an extra Tl atom in organosilicate glass (SiCOH) with CH2 as a quarter of its bridges (charge +1, mean over cells) was studied in r2SCAN meta-GGA (remark: the glass is a bond-switching model), where its Bader net charge q_B of Tl at the top of the migration barrier equals 0.84 e, its total magnetic moment at the transition state of migration equals 0 μB, its nearest-neighbour distance of Tl at the migration saddle point equals 2.52 angstrom and its strain energy of the glass at the transition state of migration equals 0.48 eV. Within r2SCAN (VASP), thallium replacing indium at the intrinsic stacking fault on the (111) plane in InAs (space group No. 216) (defect charge of 0) is found to have a Bader charge on Tl at the site closest to the fault plane of 0.4 e, a d_min(Tl–As) at the site closest to the fault plane of 2.699 angstrom, a distance of the Tl atom from its nominal position when occupying the site nearest the fault plane of 0.01 angstrom, a net atomic charge of Tl from Bader analysis, far from the fault of 0.4 e, a shortest Tl–As bond length far from the fault of 2.697 angstrom and an off-center displacement of Tl far from the fault of 0.00 angstrom. Tl_Si at the (0001) I3 (T2) stacking fault in Si (space group No. 194) (defect charge of -1) was studied in r2SCAN (VASP), where its Bader charge on Tl at the site closest to the fault plane equals -0.3 e, its d_min(Tl–Si) at the site closest to the fault plane equals 2.521 angstrom, its distance of the Tl atom from its nominal position when occupying the site nearest the fault plane equals 0.02 angstrom, its net atomic charge of Tl from Bader analysis, far from the fault equals -0.3 e, its shortest Tl–Si bond length far from the fault equals 2.529 angstrom and its off-center displacement of Tl far from the fault equals 0.02 angstrom. Within r2SCAN meta-GGA, interstitially incorporated Tl in amorphous Si3N4 (charge state +2, averaged over the lowest-energy site in each cell) (remark: a learned potential made the glass; charge or spin leaves the guest in some cells; the guest binds to a flaw of the glass in some cells) is found to have a Bader charge of Tl of 0.85 e and a total spin moment M_tot of 1 μB. Thallium replacing gallium at the intrinsic stacking fault on the (111) plane in GaAs (space group No. 216) (defect charge of 0) was studied in r2SCAN (VASP), where its Bader charge on Tl at the site closest to the fault plane equals 0.4 e, its d_min(Tl–As) at the site closest to the fault plane equals 2.643 angstrom, its distance of the Tl atom from its nominal position when occupying the site nearest the fault plane equals 0.01 angstrom, its net atomic charge of Tl from Bader analysis, far from the fault equals 0.4 e, its shortest Tl–As bond length far from the fault equals 2.635 angstrom and its off-center displacement of Tl far from the fault equals 0.00 angstrom. Within r2SCAN meta-GGA, an extra Tl atom in amorphous SiO2 (charge +1, mean over cells) (remark: a learned potential made the glass) is found to have a Bader net charge q_B of Tl at the top of the migration barrier of 0.86 e, a total magnetic moment at the transition state of migration of 0 μB, a nearest-neighbour distance of Tl at the migration saddle point of 2.63 angstrom and a strain energy of the glass at the transition state of migration of 0.57 eV. Within r2SCAN meta-GGA, interstitially incorporated Tl in amorphous InGaZnO4 (charge: +1, configurational average over supercells) (remark: a learned potential made the glass; charge or spin leaves the guest in some cells) is found to have a Bader net charge q_B of Tl at the top of the migration barrier of 1.07 e, a total magnetic moment at the transition state of migration of 0 μB, a nearest-neighbour distance of Tl at the migration saddle point of 2.21 angstrom and a strain energy of the glass at the transition state of migration of 3.72 eV. Thallium on a gallium site at an antiphase domain boundary lying on (110) in GaSb (space group No. 216) (defect charge of 0) was studied in r2SCAN (VASP), where its Bader charge on Tl at the site closest to the fault plane equals 0.0 e, its d_min(Tl–Ga) at the site closest to the fault plane equals 2.578 angstrom, its distance of the Tl atom from its nominal position when occupying the site nearest the fault plane equals 0.15 angstrom, its net atomic charge of Tl from Bader analysis, far from the fault equals 0.1 e, its shortest Tl–Sb bond length far from the fault equals 2.825 angstrom and its off-center displacement of Tl far from the fault equals 0.00 angstrom.